Calculated properties

formula  space group  case  method  result
ordered Nb$_{0.75}$Ta$_{0.25}$W$_{1.5}$Mo$_{0.5}$  Immm, No. 71  -  r²SCAN  K$_{0}$ 266 GPa
Sr$_{2}$SnSb$_{2}$(100)  P4/mbm, No. 127  4.1 Å thick film  r2SCAN+SOC  N(E) within ~0.2 eV of E$_{F}$ 1.184 states/eV per atom